Formula; Theory; Remark; Solute segregation energy from the preferred site in bulk iridium (negative for binding) [eV]
Th diffusion along the Σ9 (114)[1-10] STGB in fcc Ir; RPBE; the same calculation in r2SCAN missed its lab check; -3.23